Formula & Space group & System & Method & Remark & Result \\
\hline
baddeleyite-type hafnium dioxide & - & Hf-site Si neighboring Hf-site Si, net spin 0 μB at charge 0 and 1 μB at charge -1 & r2SCAN meta-GGA & one charge is never the lowest (negative U); one vibration describes it poorly; the host also self-traps holes; from an extrapolated curve; such barriers missed their lab check, and real ones can be far lower & Marcus-theory energy barrier to hole capture, initial charge -1 0.36 eV \\
β-Si3N4 & P63/m & B on Si's site next to Si on N's site, on the N site with 3 Si neighbours at a mean 1.73 Å, net spin 0 μB at charge +2 and 1 μB at charge +1 & HSE06 hybrid DFT & such barriers missed their lab check, and real ones can be far lower & E$_{b}$ (Marcus), electron capture, q = +2 1.38 eV; ΔE$_{b}$ for hole capture, q = +1 (classical, from potential energy curves along the configuration coordinate) 0.02 eV; Marcus-theory energy barrier to hole capture, initial charge +1 0.00 eV \\
baddeleyite (zirconium oxide) & - & O-site As, on the O site with 3 Zr neighbours at a mean 2.09 Å, net spin 0 μB at charge +7 and 1 μB at charge +6 & r2SCAN meta-GGA & it has rearranged away from the named sites; one charge is never the lowest (negative U); an unsure charge correction; the carrier changes its orbital on the way; such barriers missed their lab check, and real ones can be far lower & E$_{b}$ (Marcus), electron capture, q = +7 0.08 eV \\
anatase TiO2 & I41/amd & Ni on Ti's site, net spin 2 μB at charge +2 and 1 μB at charge +1 & HISS & the same atoms are lower as another defect; such barriers missed their lab check, and real ones can be far lower & E$_{b}$ (Marcus), electron capture, q = +2 0.68 eV \\
bixbyite indium sesquioxide & Ia$\bar{3}$ & interstitial N atom, net spin 2 μB at charge +1 and 1 μB at charge 0 & HSE06 hybrid DFT & from an extrapolated curve; such barriers missed their lab check, and real ones can be far lower & E$_{b}$ (Marcus), electron capture, q = +1 0.14 eV \\